Calculations on the reaction [C4H10O2Si]H* + HfCl4 → [C4H10O2Si]HfCl3* + HCl at a full inhibitor layer of butyltrihydroxysilane (bound by Si(nBu)(OH)3 + H* → SiC4H11O2* + H2O; 2.8 per nm²) on a-SiO₂ (4.1 OH/nm²) (surface cell area 1.45 nm², p = 10 Pa) with transition-state theory on optB88-vdW//r2SCAN+rVV10 (remark: not checked against measurements; one patch of a glass that a learned potential made; the slab has a lower form; with estimated vibrations) yield a log10(net TOF / s⁻¹) at 150 °C, without competing reactions of 4.0, a log10(net TOF / s⁻¹) at 250 °C, without competing reactions of 4.1 and a log10(net TOF / s⁻¹) at 350 °C, without competing reactions of 4.1.